CsRbH2S2 [Pm], -0.75% biaxial strain in the (100) plane; GGA-PBEsol (remark: doubtful: the differences between the cells may be largely numerical noise or rounding; without LO-TO splitting); ω$_{max}$(Γ) 2566 cm⁻¹
YScIn [P4/nmm]; vdW-DF-cx (remark: doubtful: it includes the strain energy of another functional's geometry); formation enthalpy -0.4 eV/atom
NiPtF$_6$ [R$\bar{3}$]; r2SCAN+rVV10; maximum local spin moment 1.732 Bohr magnetons
CuAlSTe [Cc], (001) biaxial strain, ε = +2%; HSE; computed E$_g$ 2.4 eV